Simulation summary

* rhombohedral oxyfluoride-type YOF (0001)–Ti (0001) interface: r2SCAN+rVV10 with HSE06 band edges Ec − EF at the interface 1.89 eV
* Fm-3m CaF2(110) on I4/mmm Bi2O2Se(103), fit 3: r2SCAN+rVV10 with HSE06 band edges valence band offset ΔEv (positive if lower in Bi2O2Se) -4.28 eV, conduction band offset ΔEc (positive if lower in Bi2O2Se) 4.27 eV
* antifluorite K2Te (110) deposited on rock-salt LiH (100): r2SCAN+rVV10 with HSE06 band edges valence band offset ΔEv (positive if lower in LiH) 0.296 eV, conduction band offset ΔEc (positive if lower in LiH) -0.886 eV
* Hf4C3N (space group R-3m): r2SCAN V/N 12.3 Å3/atom
* zircon-type ZrSiO4 (100)–Pt3Sn (111) interface: r2SCAN+rVV10 (remark: this method failed a lab check: a work of adhesion's change between two substrates) work of separation (WoS) 0.790 J m-2, work of adhesion Wad (at most 2γ_metal) 0.788 J m-2, θc 123 deg
* rhombohedral Ti5Al2C3 (0001)/rock-salt MgO (100) stack: r2SCAN+rVV10 (remark: this method failed a lab check: work of separation) work of interfacial separation 0.876 J m-2
* ML MoSe2/VTe2 interface: r2SCAN+rVV10 unrelaxed W_sep 0.286 J m-2, sheet-to-surface distance 3.67 Å, WF of the contact 4.84 eV, vacuum-level shift ΔE_vac upon sheet adsorption 0.0199 eV
* cubic CdS (110)/cubic NbRuSb (110) stack: r2SCAN+rVV10 work of interfacial separation 1.87 J m-2, shortest nearest-neighbour distance across the interface 2.47 Å, interface dipole Δ 0.469 eV
* CaSb gate on a-SiO2: r2SCAN (remark: a learned potential made the glass) effective metal work function 3.37 eV, Φm,vac (separated metal slab) 2.69 eV, rigid work of separation 1.35 J m-2
* MgAl2Te2O10 (space group P42/mnm, No. 136): r2SCAN magnetic moment per atom 0.00 μB per atom
* fcc Pt (110)/hexagonal NaO (10-10) stack: r2SCAN+rVV10 (remark: this method failed a lab check: work of separation) work of interfacial separation 1.84 J m-2
* Si1−xGex (x = 0.8125)–Si heterointerface on Si(110): HSE06 + spin-orbit coupling conduction band offset ΔEc (positive if lower in Si0.1875Ge0.8125) -0.134 eV, valence band offset ΔEv (positive if lower in Si) 0.875 eV, calculated band gap Eg of Si0.1875Ge0.8125 0.381 eV, calculated band gap Eg of Si 1.12 eV
* NaSi5N7 (space group P63mc, No. 186): GW (G₀W₀@r2SCAN) calculated band-gap energy 2.58 eV
* cubic NaF (100) deposited on Ruddlesden-Popper Ba2ZrS4 (001): r2SCAN+rVV10 with HSE06 band edges valence band offset ΔEv (positive if lower in Ba2ZrS4) -4.29 eV, conduction band offset ΔEc (positive if lower in Ba2ZrS4) 3.18 eV
* scheelite-type CaZnF4 (001)/orthorhombic AlGaN2 (100) [wurtzite (11-20)] stack: r2SCAN+rVV10 work of interfacial separation 2.86 J m-2, shortest nearest-neighbour distance across the interface 1.77 Å, interface dipole Δ 0.228 eV
* 4H SiC (11-20)/orthorhombic TlF (100) stack: r2SCAN+rVV10 work of interfacial separation 0.565 J m-2, shortest nearest-neighbour distance across the interface 2.83 Å, interface dipole Δ 1.54 eV
* R-3c GaBO3(10-11) on Fm-3m PbS(100): r2SCAN+rVV10 work of interfacial separation 0.629 J m-2, shortest nearest-neighbour distance across the interface 2.15 Å, interface dipole Δ 0.242 eV
* ScHTe (space group P63/mmc): r2SCAN lattice mismatch strain on Si(111) (best symmetry-preserving match) 2.3 %, minimum matching area on Si(111) within 2% lattice mismatch 154 Å², misfit strain for the best simple symmetry-preserving match to Si(111) 2.3 %, lattice mismatch strain with Si(111) at the best simple match 2.3 %
* InxGa1−xAs (x = 0.6875)–In0.375Ga0.625As0.75Sb0.25 heterointerface on In0.625Al0.375As(001): HSE06 + spin-orbit coupling conduction band offset ΔEc (positive if lower in In0.6875Ga0.3125As) 0.209 eV, valence band offset ΔEv (positive if lower in In0.375Ga0.625As0.75Sb0.25) -0.240 eV, calculated band gap Eg of In0.6875Ga0.3125As 0.464 eV, calculated band gap Eg of In0.375Ga0.625As0.75Sb0.25 0.434 eV
* tau-Co23B6: r2SCAN magnetic moment per atom 1.19 μB per atom
* β-PbF2 (111) deposited on monoclinic As2Te3 (001): r2SCAN+rVV10 with HSE06 band edges valence band offset ΔEv (positive if lower in As2Te3) -2.57 eV, conduction band offset ΔEc (positive if lower in As2Te3) 2.20 eV
* Pm-3m NiAl(111) on P-31m CaSb2O6(10-11): r2SCAN+rVV10 shortest nearest-neighbour distance across the interface 1.75 Å, interface dipole Δ -0.179 eV
* ZrO2 (210) (polar orthorhombic hafnia type)–V (110) interface: r2SCAN+rVV10 with HSE06 band edges Ec − EF at the interface 1.15 eV
* Fm-3m LaSe(100) on P-6m2 MoP(10-11): r2SCAN+rVV10 work of interfacial separation 2.42 J m-2, shortest nearest-neighbour distance across the interface 2.70 Å, Φ(LaSe) − Φ(MoP) -2.08 eV